First-principles data

Crystal  Symmetry  Functional  Result
LuTe3  Cmcm  r2SCAN+rVV10  colour parameter L* 76; redness (a*) 9; colour coordinate b* 28; CIE 1976 a,b chroma 30
Cu2MgSe2  P21  r2SCAN  nearest-neighbour bond length d(Cu–Se) 2.36 Å; nearest-neighbour bond length d(Mg–Se) 2.55 Å
MoCrCo  Imma  r2SCAN  unsigned quadrupole coupling constant (QCC) of Cr 6.79 MHz; Cr NQR frequency ν_NQR (highest line) 3.49 MHz; Vzz(Co) 2.56 ×10²¹ V/m²; asymmetry parameter η of the Co EFG tensor 0.85; unsigned quadrupole coupling constant (QCC) of Co 26.0 MHz; Co NQR frequency ν_NQR (highest line) 5.15 MHz
TiTa2Nb2  C2/m  r2SCAN  ε′(633 nm) -5.1; ε″(633 nm) 12